First-principles data

| formula | space group | system | theory | result |
|---|---|---|---|---|
| Ba₂MgUO₆ | Fm3̄m | +1% (111) biaxial strain | r2SCAN | strain energy 2.109 meV/atom; mean in-plane stress (negative in compression) 2.256 GPa |
| BiMoN3 | Ama2 | - | WC | cell volume per atom 16 Å³/atom |
| Sc₈Fe₃RuPd₄ | I4/mmm | +1% [001] uniaxial strain | r2SCAN | a-axis length 6.413 Å; cell length c 12.93 Å; calculated density 6.585 g cm⁻³; average nearest-neighbor distance ⟨dNN⟩ 2.744 Å; shortest Pd–X distance (X in the first shell) 2.839 Å; longest Pd bond length in the first coordination shell 3.237 Å |
| CoNiSi₂ | P2₁ | +2.4% (010) biaxial strain | PET-OMat-S (machine-learned potential) | strain energy 11.24 meV/atom; mean in-plane stress (negative in compression) 6.675 GPa |
| IrCo₂Ni₂Si₁₀ | R3m | P = 3 GPa | r2SCAN | density of states within about 0.4 eV of the Fermi energy 0.207 states/eV per atom |
| LaAlSe₂ | Cm | - | PBEsol | cell volume per atom 24 Å³/atom |
| CaCrF6 | R-3m | - | rSCAN | density of states within about 0.2 eV of the Fermi energy 0.549 states/eV per atom; spin polarisation of the electronic states near the Fermi level 100 %; maximum local spin moment 2.034 Bohr magnetons |
| LaY₃Ag₄O₄ | I4mm | -1% (100) biaxial strain | PBEsol | cell volume per atom 18 Å³/atom |